Compound, Symmetry, Theory, Volumetric mass density [g/cm³], Decomposition energy ΔEd (compound minus competing phases) [meV per atom], Cohesive energy (E_coh) [eV atom⁻¹], Density of states at the Fermi energy [per eV per atom]
Ba4Cu7Sc2AlO6, I4/mmm, r²SCAN, 6.00, 66, 5.01, 0.19